Simulation summary

formula & space group & system & functional & remark & result \\
\hline
ZrPtSn (100) surface & F$\bar{4}$3m, #216 & half a plane of Pt termination above ZrSn & r2SCAN & - & tensile surface stress averaged over directions 1.5 N/m \\
Ga$_2$ZrI$_6$ & R$\bar{3}$, #148 & - & r2SCAN+rVV10 & - & nearest neighbours (Zr–I) 2.87 Å; nearest neighbours (Ga–I) 3.15 Å \\
AsS2 & C2/m & - & r2SCAN+rVV10 & - & layer electron affinity 4.16 eV; layer thickness between outermost nuclei 2.84 Å; layer spacing in the crystal 4.78 Å; shortest contact between layers 3.27 Å \\
frohbergite (iron ditelluride) & - & Sb$_{Te}$, optimal growth conditions for forming the defect & r2SCAN with HSE06 band edges & - & formation energy with Fermi level at valence band top (charge 0) 0.96 eV; formation energy with Fermi level at valence band top (charge -1) 0.97 eV \\
Ba$_4$TiRu$_3$O$_{12}$ (01$\bar{1}$2) surface & R$\bar{3}$m, #166 & BaO termination above BaO, from the bulk band edges & HSE06 & - & ionization potential 2.9 eV \\
MgCd$_2$Se$_2$S & Cmc2$_1$, #36 & N$_{S}$ & r2SCAN+rVV10 with HSE06 band edges & further charges may be stable & unpaired electrons (charge 0) 1; unpaired electrons (charge -1) 0.00 \\
strontium copper tellurate (001) surface & I4/m, #87 & half a plane of Sr termination above O & r2SCAN & - & outer atoms move out from slab middle (Sr) -0.49 Å \\
Sr$_3$Al$_2$P$_4$ & C2/c, #15 & Si$_{Al}$, optimal growth conditions for forming the defect & r2SCAN with HSE06 band edges & further charges may be stable & formation energy with Fermi level at valence band top (charge +1) -0.50 eV; formation energy with Fermi level at valence band top (charge -1) 3.22 eV \\
pyrite-type RuS2 & Pa-3 & Cl on S's site, in the growth that favours it most & r2SCAN with HSE06 band edges & - & formation energy with Fermi level in mid gap 0.83 eV \\
Ba$_5$Pt$_2$O$_9$ & P321, #150 & - & r2SCAN & - & energy above hull 0.0 meV/atom; cohesive energy 5.13 eV/atom; density 7.58 g/cm³; formation energy with spin-orbit coupling -2.194 eV/atom \\
V3B2 & P4/mbm & neutral V vacancy, site 2a at 0 0 0, V-rich & r2SCAN & - & defect formation energy 4.0 eV \\
SrAs3 & C2/m & (110) surface, ending in As over Sr & r2SCAN+rVV10 & - & tensile surface stress averaged over directions 0.6 N/m \\
Li$_3$Zn$_2$SbO$_6$ & C2/m, #12 & N$_{O}$, on the 8j site with fractional coordinates 0.23, 0.34, 0.74 & HSE06 & - & transition level above valence band (+1/0) 0.92 eV; transition level below conduction band (+1/0) 3.63 eV; transition level above valence band (0/-1) 1.77 eV; transition level below conduction band (0/-1) 2.77 eV \\
Pb7SnTe8 & Fm-3m & (100) surface, ending in Pb4Te4 over Pb3SnTe4, from the bulk band edges & HSE06 & - & electron affinity 3.5 eV \\
Cd$_3$SeS$_2$ & Fdd2, #43 & N$_{Se}$ & HSE06 & further charges may be stable & transition level above valence band (0/-1) 0.43 eV; transition level below conduction band (0/-1) 1.46 eV \\
barium antimonate (10$\bar{1}$1) surface & P$\bar{3}$1m, #162 & 2 O termination above Sb & r2SCAN & - & surface energy 0.9 J/m² \\